With r2SCAN meta-GGA, we obtain for a (110) slab of tetragonal Ba$_{5}$GeBr$_{4}$ in I4/m, #87 an electron work function of 1.9 eV. Calculations on Er3TlS in Pnma with Meep, on r2SCAN yield a 365 nm extinction ratio as a wire-grid polarizer of 17.2 dB and a TM transmittance of the wire-grid polarizer at 365 nm of 65 %. With Boltzmann equation in r2SCAN, we obtain for monoclinic BaRh$_{2}$Si$_{9}$ in C2/c, #15 a Wigner coherence term as a fraction of the total lattice thermal conductivity at 300 K (r2SCAN, Boltzmann transport) of 3.42 %, a κ$_{L}$,max/κ$_{L}$,min at 300 K (r2SCAN, BTE) of 1.91, a κ$_{lat}$ along the lowest-conductivity axis (T = 300 K, BTE, r²SCAN) of 3.78 W/(m K), a mode-averaged phonon linewidth normalized by frequency at 300 K with the r2SCAN meta-GGA of 0.8 % and a κ$_{l}$,avg (300 K, phonon BTE, r2SCAN) of 5.76 W/(m K). With r2SCAN, with independent particles, we obtain for orthorhombic Nd$_{4}$HgS$_{2}$ in Cmcm, #63 an imaginary refractive index k of the film at 365 nm of 1.66 and a n$_{film}$(365 nm) of 1.87. Calculations on Ca8Mg in I4/mmm with r2SCAN meta-GGA yield a product λ⟨ω²⟩ of EPC constant and mean square phonon frequency in r2SCAN, with any SOC correction of 35 meV² and a logarithmic moment ω$_{log}$ of the Eliashberg spectral function at the r2SCAN level, after any spin-orbit correction of 12.0 meV. Calculations on rhombohedral V$_{2}$NH in R$\bar{3}$m, #166 (gap: HSE06, wavelength: 365, period: 100, width: 30, height: 150) with Meep, on PBEsol yield an extinction ratio of the wire-grid polarizer at 365 nm of 34.1 dB and a WGP transmittance T at λ = 365 nm of 71 %. Calculations on tetragonal BaSr$_{3}$Ti$_{4}$O$_{12}$ in P4/mmm, #123 with r2SCANh yield a formation enthalpy of -3.5 eV per atom. Calculations on Ge2Te3 in C2/c with HSE06 hybrid DFT yield a formation enthalpy of -0.1 eV per atom.